DFT results

rVV10 run on ZrMoSeTe3 (space group P3m1, No. 156), neutral molybdenum antisite on the zirconium site (MoZr), 24-atom supercell, referenced to the pure elements finished: E_f = 2.20 eV
DFT-PBEsol run on Ba2Au (space group Fd-3m, No. 227) finished: bulk elastic modulus = 13 GPa